DFT results

According to DFT (r2SCAN), FrRuCl<sub>2</sub>F<sub>4</sub> (P-1, #2) (remark: not the ground state; doubtful: the cell and its end members may not have kept one structure) has an energy of mixing from FrRuF6 and FrRuCl6 in the R-3 structure of 5.543 meV/atom.